Computed values

Compound, System, Functional, Remark, Ga 2p3/2 BE shift from the substrate signal [eV], "Ga 2p3/2 XPS shift due to initial-state effects, measured from the substrate's own peak [eV]", Final-state term of ΔEB(Ga 2p3/2) relative to the substrate peak [eV]
"InGaZnO4 (amorphous, 6.9 surface OH per nm²)", "surface Ga atom (bonded to 4 O, and to O of the adsorbate; 2.2 Å below the adsorbate-free surface's top heavy atom) beside the adsorbed product of the step O-InCl2* + H2O → O-InCl(OH)* + HCl (earlier: InCl3 monomer binds at O-H and loses Cl as HCl), adsorption density 0.86 nm⁻²", r²SCAN ΔSCF on r²SCAN+rVV10 geometries, "its lab check passed, but had no case like this; one small patch, and a learned potential made the glass; the surface is metastable, as it has a lower form; the product may have lower forms", 0.01, -0.27, 0.28
hydroxyl-covered β-Ga2O3(010) slab with 5.8 terminal and 5.8 bridging OH per nm² of surface, "surface Ga atom (bonded to 4 O, and to O of the adsorbate; 1.9 Å below the adsorbate-free surface's top heavy atom) beside the adsorbed product of the step OH* + MeSO3H → O3SMe* + H2O, adsorption density 0.73 nm⁻²", r²SCAN ΔSCF on r²SCAN+rVV10 geometries, "its lab check passed, but had no case like this; the product may have lower forms", 0.51, 0.37, 0.14